Calculated properties

formula & symmetry & functional & rigidity modulus [GPa] & Young's modulus [GPa] & lab value \\
\hline
Mg3Ga10As12 & P3m1 & r²SCAN & 40 & 101 & - \\
Zn3In2F8 & C2/m & r²SCAN+rVV10 & 8 & 21 & - \\
ScZrC2 & R-3m & r²SCAN & 121 & 299 & - \\
NdB3N4 & P-62c & r²SCAN & 168 & 413 & - \\
half-Heusler ZrNiSn & F-43m & r²SCAN+rVV10 & 83 & 207 & shear modulus = 85 GPa (half-Heusler, isotropic polycrystal, printed as c44, RUS), Young's modulus = 214 GPa (half-Heusler, polycrystal, RUS) \\
Bi10Se3 & R-3m & r²SCAN+rVV10 & 13 & 35 & - \\
Dy6Ni16Al7 & Fm-3m & r²SCAN & 62 & 160 & - \\
hexagonal YGaO3 & P63cm & r²SCAN & 80 & 208 & - \\
Rb2Zr3Pd9P7 & P-6 & r²SCAN+rVV10 & 54 & 139 & - \\
Zr4CN3 & Pm-3m & r²SCAN & 172 & 421 & - \\
FeNiPt & Imm2 & r²SCAN & 78 & 209 & - \\
KBiSe2 & C2/c & r²SCAN+rVV10 & 18 & 42 & - \\